Formula  Symmetry  System  Functional  Electronic density of states near the Fermi level (within about 0.2 eV) [states/eV per atom]  Average Fermi velocity [10⁵ m/s]  Spin polarization P close to the Fermi level [%]  max. atomic spin moment m_s [Bohr magnetons]  E_strain [meV per atom]
NiCo2Cu  Pmm2  under +1.12% shear between [100] and [001]  PBE  1.064  2.614  -70.89  1.805  0.295